Calculated properties

formula	symmetry	system	functional	result
(110)-oriented Li2NiIn surface	F-43m	8.7 Å thick film	PBEsol	density of states within about 0.2 eV of the Fermi level 0.550 states/eV per atom
CaPd6In6	C2/m	neutral In vacancy (14-fold site), 26-atom cell	rev-vdW-DF2	density of states within about 0.4 eV of the Fermi level 0.464 states/eV per atom
Ta4WC5	-	(100)-cut slab, t_film ≈ 14 Å, surface ∥ parent {211}_cubic, outermost Ta → Nb	r2SCAN	density of states within about 0.2 eV of the Fermi level 0.428 states/eV per atom
Sr2IrPtGa4	Pm	-	LDA	density of states within about 0.4 eV of the Fermi level 0.471 states/eV per atom